DFT results

DFT-r2SCAN predicts that a chemically disordered alloy of Ca0.75Ba0.25F2 in Pnma has a volume per atom of 13.8 A^3/atom. r2SCAN+rVV10 predicts that a random alloy of Cd0.625Zn0.375S in P63mc has a volume per atom of 22.8 A^3/atom.